Simulation summary

- NaCl-type ytterbium monoarsenide: HISS density of electronic states g(E) within roughly 0.2 eV on either side of the Fermi level 0.936 states/eV per atom, average v_F 5.174 10⁵ m/s
- Mo4Ru2NiAl9 (space group #99): r2SCAN atomic volume 14.5 Å3/atom
- RuNiPtAl (space group #216): PBEsol a 5.974 angstrom, mass density 11.90 g cm⁻³, average nearest-neighbour interatomic distance 2.587 angstrom
- TiCo4Ge3 (space group #139), +1.2% (001) biaxial strain: PET-OMat-S (machine-learned potential) strain energy 1.499 meV per atom, mean biaxial stress (tension positive) 1.765 GPa
- C6H4IN3 (space group #43): HSE06+D3(BJ) formation enthalpy 0.12 eV atom⁻¹
- Hf4Mo (space group #166), lattice fixed to that of Ta4Mo: PET-OMat-S (machine-learned potential) bulk modulus 204 GPa
- ordered Hg0.2Mg0.8Se0.4Te0.6 (space group #160): LAK theoretical smallest valence-to-conduction band gap at the same k-point 1.292 eV
- AgFeSnSe4 (space group #74), -1% (001) biaxial strain: SevenNet-0 (machine-learned potential) strain energy 0.671 meV per atom, mean biaxial stress (tension positive) -0.456 GPa
- Y2CuAgSe4 (space group Pm): MACE-MPA-0 (machine-learned potential) atomic volume 25.3 Å3/atom
- Sc2TaC2 (space group C2/c): PBEsol density of electronic states g(E) within roughly 0.2 eV on either side of the Fermi level 0.421 states/eV per atom, Voigt–Reuss–Hill shear modulus 112.6 GPa, Young's modulus (Voigt–Reuss–Hill average) 270.3 GPa, Hill-averaged Poisson ratio 0.201, polycrystalline longitudinal sound velocity 6.600 km s⁻¹, polycrystalline transverse sound velocity 4.039 km s⁻¹
- Cr2TiTa2C5 (space group #160): SevenNet-l3i5 (machine-learned potential) elastic stiffness coefficient c44 156.4 GPa, Hill-averaged Poisson ratio 0.283, polycrystalline longitudinal sound velocity 6.795 km s⁻¹, polycrystalline transverse sound velocity 3.737 km s⁻¹, Debye temperature derived from elastic moduli 576.8 K
- A15 Zr3Au (space group #223): LDA (remark: doubtful: it includes the strain energy of another functional's geometry) formation enthalpy -0.41 eV atom⁻¹
- iron monoaluminide (space group #62): RPA@PBEsol (remark: doubtful: it includes the strain energy of another functional's geometry) formation enthalpy -0.21 eV atom⁻¹ [experiment: FeAl (B2, Pm-3m): formation enthalpy -50 kJ/mol]
- Ge2S3H2 (space group #148), +1.5% (0001) biaxial strain: evGW@r²SCAN theoretical smallest valence-to-conduction band gap at the same k-point 5.411 eV
- LaAg2Pb2 (space group #139): PET-OMat-S (machine-learned potential) atomic volume 27.2 Å3/atom
- Ni5CdP (space group #123): SevenNet-l3i5 (machine-learned potential) lowest ω_opt(Γ) (< 0 if imaginary) 114.6 cm⁻¹
- LaScO (space group #129): r2SCAN (remark: without LO-TO splitting) highest phonon wavenumber at q = 0 (without LO–TO splitting) 406 cm⁻¹
- Sr2ZrAu3Sb4 (space group P-4m2): MACE-MPA-0 (machine-learned potential) bulk modulus 62 GPa
- Y5Ti3N8 (space group I4/mmm), C2/m order with 58% unlike pairs: HSE03 (remark: doubtful: it includes the strain energy of another functional's geometry) energy relative to the R-3m ordering 81.93 meV per atom
- ordered In2CS0.5Se0.5 (space group #82): PBEsol elastic stiffness coefficient c13 68.85 GPa, elastic stiffness coefficient c33 110.1 GPa, elastic stiffness coefficient c44 51.81 GPa, Hill-averaged Poisson ratio 0.309, polycrystalline longitudinal sound velocity 4.749 km s⁻¹, polycrystalline transverse sound velocity 2.495 km s⁻¹
- Mg3SiS2F6 (space group #164): MS0 (remark: doubtful: it includes the strain energy of another functional's geometry) formation enthalpy -2.49 eV atom⁻¹
- Hf6RhPb2 (space group #189), [0001] axis strained by +2%, remaining dimensions unchanged: r²SCAN-L density of electronic states g(E) within roughly 0.2 eV on either side of the Fermi level 0.808 states/eV per atom
- WNb10 (space group C2/m): PET-OMat-S (machine-learned potential) formation enthalpy 0.00 eV atom⁻¹
- MgZr4InC2 (space group #187): HSE06 density of electronic states g(E) within roughly 0.2 eV on either side of the Fermi level 0.399 states/eV per atom
- Rh6CuNiAl4 (space group #139), -2.4% (001) biaxial strain: PBEsol a 4.089 angstrom, c lattice constant 18.15 angstrom, mass density 9.276 g cm⁻³, average nearest-neighbour interatomic distance 2.525 angstrom, shortest Al–neighbor distance in the first coordination shell 2.507 angstrom, d_max from Al to its first coordination shell 3.096 angstrom
- Sn2Cd3S3Se2 (space group #160): HSE06 mass density 4.589 g cm⁻³, average nearest-neighbour interatomic distance 2.650 angstrom, a 4.250 angstrom, c lattice constant 57.52 angstrom, mean distance between the tin site and the 4 closest atoms 2.837 angstrom
- Ca2Fe2Ge2N (space group #12): PBEsol a 10.64 angstrom, lattice constant b 3.928 angstrom, c lattice constant 6.871 angstrom, mass density 5.223 g cm⁻³, average nearest-neighbour interatomic distance 2.139 angstrom, β angle of the conventional unit cell 129.0 °
- ordered Ba3Si0.5Ge0.5O (space group #123): LDA atomic volume 28.8 Å3/atom
- Ta3Zr2CN4 (space group #156): HSE12s atomic volume 11.3 Å3/atom
- Ba2GaFe3O8 (space group P3): revTPSS (remark: not the ground state; doubtful: the run may have ended in a false, metastable or unconverged electronic or spin state) theoretical band gap 0.00 eV
- B20-type manganese monogermanide: r2SCAN net magnetization 1.26 μB/atom [experiment: saturation moment per atom 0.95 μB (B20, in a saturating field, 5 K, approximate; field-induced technical saturation above about 13 T, helimagnet, magnetization curves)]
- C10H4Cl2N4Se4 (space group #14): PET-OMat-S+D3(BJ) (machine-learned potential) (remark: doubtful: it relaxed to a cell whose proportions differ from the given one's by over 8%) Voigt–Reuss–Hill shear modulus 9.71 GPa, Young's modulus (Voigt–Reuss–Hill average) 23.71 GPa, Hill-averaged Poisson ratio 0.221